DFT results

At the RPBE level, Rh<sub>4</sub>As [Cmmm] (compare: mixture) shows a V<sub>RPBE</sub> of 15.52 Å³/atom, a formation energy computed using the RPBE functional of -0.080 eV per atom and a largest magnetic moment on any atom in GGA-RPBE of 0.00 μ_B.

At the RPBE level, CaBeGe [P4/nmm] (compare: mixture) shows a V<sub>RPBE</sub> of 19.44 Å³/atom and a formation energy computed using the RPBE functional of -0.343 eV per atom.

According to RPBE, Na2Mg2Br3Cl3 [R3] (compare: mixture) has a V<sub>RPBE</sub> of 26.92 Å³/atom and a formation energy computed using the RPBE functional of -1.604 eV per atom.

According to RPBE, ScZrPt2 [Fm-3m] (compare: mixture) has a V<sub>RPBE</sub> of 18.89 Å³/atom and a formation energy computed using the RPBE functional of -1.060 eV per atom.